compound  symmetry  system  functional  remark  result
WMo$_{2}$  Cmmm  -  EAM (force field)  -  volume per atom 15.8 Å³ per atom
Ca$_{3}$S$_{2}$BrCl  Cm  -  r2SCAN-L  doubtful: it includes the strain energy of another functional's geometry  enthalpy of formation -2.37 eV/atom
YZn$_{2}$SbO$_{6}$  R3  -  r2SCAN+D3(BJ)  without LO-TO splitting  highest phonon wavenumber at q = 0 (without LO–TO splitting) 711 cm⁻¹
K2PtCl4  P4/mmm  -  PET-OMAD-S (machine-learned potential)  -  Voigt–Reuss–Hill shear modulus 8.69 GPa; VRH Young's modulus 21.51 GPa; C11 29.95 GPa; C12 5.67 GPa; C13 6.68 GPa; C33 24.89 GPa
MgC$_{2}$  P4$_{2}$/mnm  -  GW (G0W0@r2SCAN)  -  calculated minimum direct band gap 4.935 eV
InYScAl  F-43m  -  SevenNet-0 (machine-learned potential)  -  enthalpy of formation -0.48 eV/atom
MoCl6  P-31m  at 1 GPa  PET-OMAD-S+D3(BJ) (machine-learned potential)  -  volume per atom 21.5 Å³ per atom
RbAg$_{2}$AuS$_{2}$  C2/m  -  MVS  -  CBM effective mass 0.47 m0